First-principles data

[r²SCAN] BiNi2ScO6 (space group R3): B0 = 172 GPa
[r²SCAN+U] MgV5O10 (space group P1): mass density = 4.17 g/cm^3, ΔE vs. competing phases = 68 meV per atom
[GGA-PBEsol] Ir3Sn7 (space group Im-3m): rigidity modulus = 72 GPa, modulus of elasticity = 181 GPa
[r²SCAN] γ-eucryptite (LiAlSiO4): rigidity modulus = 43 GPa, modulus of elasticity = 104 GPa
[r²SCAN+rVV10] C18H5BO2NSClF10(010) (space group P-1): valence band maximum below the vacuum level = 6.56 eV
[GGA-PBEsol] Ti4Ni4Ge7(411) (space group I4/mmm), no spin: E_surf = 1.72 J/m^2
[r²SCAN] ErCo3Ga2(10-10) (space group P6/mmm): E_surf = 1.72 J/m^2
[r²SCAN] MgPdTe (space group F-43m): relative energy of the PbFCl-type structure = 72 meV per atom
[the RPA on formation and cohesion (on r²SCAN's orbitals)] rock-salt SrO (space group Fm-3m): E_f (RPA) = -3.04 eV/atom, cohesive energy in the random-phase approximation = 5.03 eV/atom [experiment: formation enthalpy -590.6 kJ/mol (298.15 K), cohesive energy 1002 kJ/mol (heats of formation)]
[r²SCAN+DMFT at 600 K with a fixed double counting] orthorhombic molybdenum nickel boride: relative DMFT spectral weight of the magnetic ions at the poorer gap edge (taken as 0 for no gap or a gap set by a wide band) = 0.00 %
[derived from r²SCAN and from the RPA on formation and cohesion (on r²SCAN's orbitals)] AgGe (space group I4/mmm): formation energy difference (RPA − DFT) = 0.109 eV/atom
[optB86b-vdW] NbTe3 (space group Cmcm): magnetic moment = 0.00 μ_B/atom
[r²SCAN] O3-NaTiO2: mean atomic volume = 10.6 A^3/atom
[r²SCAN] Zr4PbC3 (space group R-3m): formation energy = -0.90 eV/atom
[r²SCAN] YMnNi4 (space group F-43m): B0 = 147 GPa
[r²SCAN] NdNi2Bi2(110) (space group P4/nmm), no spin: E_surf = 0.77 J/m^2